Calculated properties

r2SCAN run on V3CrSe6 [P-1] finished: heat of formation = -0.92 eV atom⁻¹
r2SCAN run on MoPd4 [I4/m] finished: heat of formation = -0.08 eV atom⁻¹
r2SCAN run on CoFe2Ge [F-43m] finished: heat of formation = -0.09 eV atom⁻¹
r2SCAN+U run on CuMn2(PO4)2 [P-1] finished: heat of formation = -2.23 eV atom⁻¹
r2SCAN run on TiLaO2N [I212121] finished: heat of formation = -2.99 eV atom⁻¹
r2SCAN run on RbAgF3 [I4/mcm] finished: heat of formation = -2.07 eV atom⁻¹
r2SCAN run on SnNa4S4 [P-421c] finished: heat of formation = -1.15 eV atom⁻¹
r2SCAN+rVV10 run on Tl4O3 [P21/m] finished: heat of formation = -0.76 eV atom⁻¹
r2SCAN+U run on TiFeBi2O6 [P1] finished: heat of formation = -1.97 eV atom⁻¹
r2SCAN run on CuSm2RbS4 [Cmcm] finished: heat of formation = -1.91 eV atom⁻¹
r2SCAN+U run on VTiO4 [Cm] finished: heat of formation = -2.85 eV atom⁻¹
r2SCAN+rVV10 run on CuPt-ordered InGaAs2 [R3m] finished: heat of formation = -0.37 eV atom⁻¹